DFT results

At the r²SCAN level, the (001) surface of Co3Mn10N13 [C2/m] shows a surface energy of 1.51 J/m2.

At the HSE06+D3 level, ThOsSe2S [Pnma] shows a formation energy of -1.26 eV/atom.

According to r2SCAN, for the best-conducting or the mean polarisation, niobium nitride (Nb4N5) [I4/m] has a photon energy at which transitions between bands give an ε2 of 1 for the best-conducting or the mean polarisation of 0.62 eV.

At the r²SCAN level, yttrium cobalt carbide (YCoC2) [Amm2] shows a phonon-limited resistivity at 300 K of 58.5 μΩ cm.

At the r2SCAN+U level, lanthanum copper oxide (LaCuO3) [C2/c] shows a density of 5.96 g/cm³ and an energy above competing phases of 37 meV/atom.

At the r²SCAN level, TiSnO3 [I4/m] shows a density of 4.95 g/cm³, an energy above competing phases of 51 meV/atom and a cohesive energy of 5.80 eV/atom.

At the r²SCAN level, the (11-2) surface plane of NaBaMgGeN3 [C2/m] shows a surface energy of 0.77 J/m2.

At the r²SCAN level, the (111) surface plane of strontium aluminum iridium oxide (Sr2AlIrO6) [Fm-3m] shows a surface energy of 1.66 J/m2.

At the r²SCAN level, YCu6Si2 [P4/mmm] (spin-orbit: if heavy) shows a resistivity at 300 K of a square wire 8 nm wide in r2SCAN, with any correction for spin-orbit coupling of 20.2 μΩ cm.

At the r2SCAN+rVV10 level, the (001) surface plane of LiAgPbSiS4 [I-4] shows a surface energy of 0.54 J/m2.

At the r²SCAN level, the (0001) surface of NaSc2AsS2 [R3m] (remark: may be polar) shows a surface energy of 1.10 J/m2.

At the r2SCAN+U level, iron vanadium oxide (FeV3O8) [Amm2] (remark: without LO-TO splitting) shows a highest zone-center phonon frequency of 857 cm-1.

According to r²SCAN, bismuth nickel oxide (Bi4Ni2O9) [P21/c] has a formation energy of -1.14 eV/atom.

According to r²SCAN, ZrAg2 [P6/mmm] has a net magnetic moment of 0.00 μB/atom.

At the HSE level, HfOS [P213] shows a calculated band gap of 3.99 eV.

At the HSE level, CuGaGeSiP4 [I-4] shows a net magnetic moment of 0.00 μB/atom.